Computed values

[r2SCAN] Ti2NbCo4Ge4 [Immm], -0.75% biaxial strain in the (010) plane: mean density of states in a window of roughly ±0.4 eV centred on EF = 0.662 states/eV per atom, strain energy Es = 1.758 meV/atom, half-trace of the in-plane stress tensor (compression negative) = -2.776 GPa